Computed values

CaGaF6 (Fm-3m)
functional: r2SCAN meta-GGA
ΔHf: -2.90 eV atom⁻¹